r2SCAN+SOC run on Y5S6 in C2/m finished: density of states within about 0.4 eV of the Fermi level = 0.346 states/eV per atom